Simulation summary

When NaLiNb2O6 [R3] is calculated with PET-OMat-S (machine-learned potential), the mixing enthalpy with respect to R-3 LiNbO3 and R-3 NaNbO3 is 9.361 meV/atom.